| compound | symmetry | method | remark | magnetic moment per atom [Bohr magnetons per atom] |
|---|---|---|---|---|
| La2ZnNiS6 | Pc | r²SCAN+rVV10 | the magnetic order is undecided | 0.0 |
| K6PbMgSc4S12 | P-1 | HSE06 hybrid DFT | - | 0.0 |
| cesium copper zinc fluoride CsCuZnF$_6$ | Cm | r²SCAN+U | - | 0.0 |
| Zn$_3$N$_2$ (zinc nitride) | P6$_3$/mmc | r2SCAN meta-GGA | - | 0.0 |
| V(AsO$_4$)F | Pna2$_1$ | r²SCAN+U+rVV10 | - | 0.1 |
| ordered Cd$_{0.25}$Zn$_{0.75}$SiAs$_2$ | P-4 | HSE06 hybrid DFT | - | 0.0 |
| titanium iron silicide Ti$_2$Fe$_3$Si | P6$_3$/mmc | DFT (PBEsol) | - | 0.6 |
| platinum aluminum oxide Pt$_3$AlO$_2$ | P-3m1 | r2SCAN meta-GGA | the magnetic order is undecided | 0.1 |